Simulation summary

| crystal | space group | method | remark | alloy formation enthalpy from the I-42d parent compounds SiS2 and SiSe2 [meV per atom] |
|---|---|---|---|---|
| SiSeS | I212121 | PBE+D3 | doubtful: it includes the strain energy of another functional's geometry | 8.006 |
| Si2Se3S | C2 | PBE+D3 | doubtful: it includes the strain energy of another functional's geometry | 5.718 |